Computed values

According to r2SCAN, LaTiBiO6 [P312] has a mean atomic volume of 14.3 Å³ per atom.

According to r2SCAN, Ti₆Al₃C₂N [Cm, No. 8] ((010) in-plane biaxial strain of -2.4%) (remark: without LO-TO splitting) has an ω_max(Γ) of 725 cm⁻¹.